First-principles data

Hf$_2$YN$_3$ (space group Immm); r²SCAN; shortest Hf–N bond length 2.24 Å; shortest Y–N bond length 2.32 Å
BaCuS$_2$O$_8$ (space group P$\bar{1}$); r²SCAN+U; shortest S–O bond length 1.46 Å; shortest Cu–O bond length 1.99 Å; shortest Ba–O bond length 2.85 Å
LaNi2Al9 (space group P6/mmm); r²SCAN; shortest Ni–Al bond length 2.26 Å; shortest La–Al bond length 3.47 Å
Mn$_3$Na$_6$Br$_{14}$ (space group P3); r²SCAN+U+rVV10; shortest Mn–Br bond length 2.48 Å; shortest Na–Br bond length 2.83 Å